First-principles data

| crystal | symmetry | case | theory | theoretical widest DOS gap near the Fermi level EF [eV] | theoretical HOMO-LUMO energy gap ΔEHL [eV] | experiment |
|---|---|---|---|---|---|---|
| SiO2 | P1 | neutral O vacancy (site 7 of 8), 24-atom cell | HISS | 7.107 | 7.107 | undoped SiO2 (α-quartz, P3121): band gap = 8.9 eV |